Calculated properties

1. monteponite (CdO), +2.4% biaxial strain in the (001) plane, other dimensions held: DFT-PBEsol density of states N(E) averaged over approximately EF ± 0.2 eV 0.233 states/eV per atom, average electron speed at the Fermi level 2.232 10⁵ m/s, E_strained − E_unstrained 13.32 meV/atom, mean in-plane stress σ∥ (positive = tensile) 6.590 GPa